Calculated properties

Calculations on Ag2Ga4As2Se3S in C2 with WC (remark: doubtful: it includes the strain energy of another functional's geometry) yield a formation energy referenced to the I-4m2 phases of AgGa2AsSe2 and AgGa2AsS2 of -0.728 meV/atom.